Simulation summary

Ni4Fe [Immm, orthorhombic], +1.5% biaxial strain in the (100) plane | EAM (force field) | atomic volume 10.8 Å³ per atom
Al3NiPtCuZr3 [P-6, hexagonal] | MACE-MPA-0 (machine-learned potential) | atomic volume 16.9 Å³ per atom